{"compound": "InGaY2N4", "space_group": "P-42m", "system": "under biaxial strain of +1.5% in the (100) plane, other dimensions fixed", "method": "SevenNet-0+D3(BJ) (machine-learned potential)", "strain energy [meV per atom]": 5.278, "mean in-plane stress σ_∥ (positive = tensile) [GPa]": 3.427}
{"compound": "HfPt3Si4", "space_group": "Pm", "system": "uniaxial ε_[100] = +2.4%, ε_⊥ = 0", "method": "PET-MAD-S 1.6 (machine-learned potential)", "strain energy [meV per atom]": 6.563, "uniaxial stress (tension positive) [GPa]": 5.246}